Simulation summary

| Crystal | Symmetry | Method | Reflection dip wavelength λ_dip [nm] | Reflectivity at the dip wavelength [%] |
|---|---|---|---|---|
| Ga5Cu2Mg5 | C2/m, monoclinic | r²SCAN | 580 | 70 |